According to r2SCAN, an O atom (bonded to 4 In at 2.12 to 2.45 Å) in amorphous InGaZnO4 of low density (5.53 g/cm³) (defect-free, quenched sample 6) (remark: such values missed their lab check; a learned potential made the glass) has a ¹⁷O QCC (C_Q) of 3.38 MHz and an EFG asymmetry parameter η of 0.66.